Computed values

We ran r2SCAN+rVV10 on one H2O molecule in organosilicate glass (SiCOH) with CH3/Si = 1/3 (Si30C10O55H30 model) (saddle point at a single cell's diffusion bottleneck, whose center is 0.85 Å from the closest atom of the guest-free glass, closest contact d(H–O) = 1.95 Å) (remark: the glass is a bond-switching model; a lower path may be missing) and found that its rigid-host harmonic frequency ω of guest mode 7 (in descending order of frequency) is 150 cm-1 and its rigid-host harmonic frequency ω of guest mode 8 (in descending order of frequency) is 100 cm-1.
We ran r2SCAN+rVV10 on one Xe atom in amorphous SiO2 with one OH group per six Si atoms (Si36O75H6 model) (guest stationary in the most stable position of one cell, its centre 3.08 Å from the nearest atom of the empty glass, nearest guest–host pair Xe–O at 3.21 Å) (remark: the glass is a bond-switching model) and found that its highest harmonic vibrational wavenumber of the guest in the rigid glass is 80 cm-1, its 2nd highest harmonic normal-mode frequency of the gas species with the glass network fixed is 70 cm-1 and its ω_harm of the guest (3rd highest mode, fixed host) is 30 cm-1.
We ran r2SCAN+rVV10 on one Ne atom in a-HfO2 (guest stationary in the most stable position of one cell, its centre 1.71 Å from the nearest atom of the empty glass, nearest guest–host pair Ne–O at 2.43 Å) (remark: a learned potential made the glass; bonds of the glass change) and found that its highest harmonic vibrational wavenumber of the guest in the rigid glass is 270 cm-1, its 2nd highest harmonic normal-mode frequency of the gas species with the glass network fixed is 210 cm-1 and its ω_harm of the guest (3rd highest mode, fixed host) is 170 cm-1.
When one CH4 molecule in a-Si4O5N2 (bottleneck in one glass cell, saddle-point geometry, ring composition 6 Si + 1 N + 5 O, center-to-nearest-atom distance 2.07 Å in the unperturbed host, shortest contact r(H···O) = 1.82 Å) is calculated with r2SCAN+rVV10 (remark: a learned potential made the glass), the highest harmonic vibrational wavenumber of the guest in the rigid glass is 3420 cm-1, the 2nd highest harmonic normal-mode frequency of the gas species with the glass network fixed is 3290 cm-1, the ω_harm of the guest (3rd highest mode, fixed host) is 3110 cm-1, the rigid-host harmonic frequency ω of guest mode 4 (in descending order of frequency) is 2950 cm-1, the rigid-host harmonic frequency ω of guest mode 5 (in descending order of frequency) is 1600 cm-1 and the rigid-host harmonic frequency ω of guest mode 6 (in descending order of frequency) is 1510 cm-1.
We ran r2SCAN+rVV10 on one CH4 molecule in a-SiCN:H (39 at.% H, Si36N22C28H54) (TS at the bottleneck of a single cell, center 2.11 Å from the nearest atom of the guest-free glass, closest contact d(H···H) = 1.95 Å) (remark: the glass is a bond-switching model) and found that its highest harmonic vibrational wavenumber of the guest in the rigid glass is 3180 cm-1, its 2nd highest harmonic normal-mode frequency of the gas species with the glass network fixed is 3150 cm-1, its ω_harm of the guest (3rd highest mode, fixed host) is 3130 cm-1, its rigid-host harmonic frequency ω of guest mode 4 (in descending order of frequency) is 3020 cm-1, its rigid-host harmonic frequency ω of guest mode 5 (in descending order of frequency) is 1550 cm-1 and its rigid-host harmonic frequency ω of guest mode 6 (in descending order of frequency) is 1530 cm-1.
When one CO2 molecule in H-free amorphous silicon oxycarbide with 9 at.% C (Si42C10O64 model) (at the transition state in the bottleneck of one simulation cell, within a ring of 7 Si and 7 O, centered 2.27 Å from the nearest atom of the unperturbed glass, shortest contact C···O 2.43 Å) is calculated with r2SCAN+rVV10 (remark: the glass is a bond-switching model; for the intact gas, which may also react with the glass), the highest harmonic vibrational wavenumber of the guest in the rigid glass is 2410 cm-1, the 2nd highest harmonic normal-mode frequency of the gas species with the glass network fixed is 1350 cm-1, the ω_harm of the guest (3rd highest mode, fixed host) is 640 cm-1, the rigid-host harmonic frequency ω of guest mode 4 (in descending order of frequency) is 620 cm-1, the rigid-host harmonic frequency ω of guest mode 5 (in descending order of frequency) is 280 cm-1 and the rigid-host harmonic frequency ω of guest mode 6 (in descending order of frequency) is 230 cm-1.
We ran r2SCAN+rVV10 on one H2 molecule in amorphous SiOₓ with x = 1.5 (modelled as Si44O66) (at one cell's lowest site, centred 2.84 Å from the nearest atom of the undisturbed glass, closest contact H to O 2.54 Å, at rest) (remark: the glass is a bond-switching model) and found that its highest harmonic vibrational wavenumber of the guest in the rigid glass is 4350 cm-1, its 2nd highest harmonic normal-mode frequency of the gas species with the glass network fixed is 370 cm-1, its ω_harm of the guest (3rd highest mode, fixed host) is 310 cm-1, its rigid-host harmonic frequency ω of guest mode 4 (in descending order of frequency) is 230 cm-1, its rigid-host harmonic frequency ω of guest mode 5 (in descending order of frequency) is 200 cm-1 and its rigid-host harmonic frequency ω of guest mode 6 (in descending order of frequency) is 130 cm-1.
We ran r2SCAN+rVV10 on one HCl molecule in a-SiO2 with a low mass density (at the transition state in the bottleneck of one simulation cell, within a ring of 8 Si and 8 O, centered 2.79 Å from the nearest atom of the unperturbed glass, shortest contact H···O 1.77 Å) (remark: the glass is a bond-switching model; the top is approximate, as no saddle converged) and found that its highest harmonic vibrational wavenumber of the guest in the rigid glass is 2710 cm-1, its 2nd highest harmonic normal-mode frequency of the gas species with the glass network fixed is 500 cm-1, its ω_harm of the guest (3rd highest mode, fixed host) is 380 cm-1, its rigid-host harmonic frequency ω of guest mode 4 (in descending order of frequency) is 180 cm-1 and its rigid-host harmonic frequency ω of guest mode 5 (in descending order of frequency) is 90 cm-1.